DFT-HSE06 run on Ta4W (R-3m), -1.5% axial strain in the [11-20] direction finished: DOS within ~0.2 eV of EF = 0.843 states/eV per atom, strain energy per atom = 2.864 meV/atom, uniaxial stress σ (positive in tension) = -3.295 GPa
DFT-PBEsol run on AsIn3P2 (P-3m1), -1% axial strain in the [0001] direction finished: phonon-limited basal-plane resistivity at 300 K = 28.86 μΩ·cm, phonon contribution to the c-axis resistivity at 300 K = 26.86 μΩ·cm, λe-ph = 0.862, electron mean free path (EMFP) at 300 K = 4.086 nm
DFT-r2SCAN run on BaInSr (F-43m) finished: lattice parameter a = 8.286 Å, ρ_calc = 3.967 g cm⁻³, average nearest-neighbor distance = 3.588 Å
DFT (LDA) run on PdSi (P213) finished: DOS within ~0.2 eV of EF = 0.348 states/eV per atom
PET-MAD-S 1.6 (machine-learned potential) run on Cd2MgTe5Zn2 (I-4m2) finished: c44 = 22.77 GPa, Poisson's ratio (Hill) = 0.315, polycrystalline P-wave velocity = 3.476 km s⁻¹, shear sound speed (polycrystalline) = 1.806 km s⁻¹, elastic Debye temperature θD = 189.4 K
DFT-r2SCAN run on Na4Ni5Pd (Cm) (remark: doubtful) finished: shear sound speed (polycrystalline) = 2.323 km s⁻¹, elastic Debye temperature θD = 296.1 K
DFT-r2SCAN run on BaO4Sr3 (Pm-3m), at 8 GPa finished: cell volume per atom = 17.0 Å^3/atom
SevenNet-l3i5 (machine-learned potential) run on GaO5SrTa (C2/c) finished: incompressibility = 109 GPa
DFT (LDA) run on MnSn (P6/mmm) finished: cell volume per atom = 17.3 Å^3/atom
rVV10 run on S3SeZr2 (Pm) finished: cell volume per atom = 23.7 Å^3/atom
DFT-r2SCAN run on RhTeY (F-43m) finished: c44 = 45.76 GPa, Poisson's ratio (Hill) = 0.300, polycrystalline P-wave velocity = 4.708 km s⁻¹, shear sound speed (polycrystalline) = 2.515 km s⁻¹, elastic Debye temperature θD = 294.4 K
r2SCANh run on Sr2AsCl (R-3m), +2% biaxial strain in the (0001) plane finished: calculated energy band gap = 2.24 eV
PET-OMat-S (machine-learned potential) run on B2S6SnTi (R-3), (0001) biaxial strain, ε = +0.5% finished: lowest optical phonon frequency at Γ (imaginary shown as negative) = 38.34 cm^-1
DFT-PBEsol run on AsLaPt (P63/mmc) finished: formation energy = -1.30 eV atom⁻¹
DFT-HSE06 run on CdHg3S4 (P-43m), at the lattice parameters of Hg3ZnS4 finished: calculated energy band gap = 0.93 eV
DFT (LDA) run on AlAsGa2P2 (I-4m2) (remark: doubtful) finished: conduction-band effective mass = 0.35 mₑ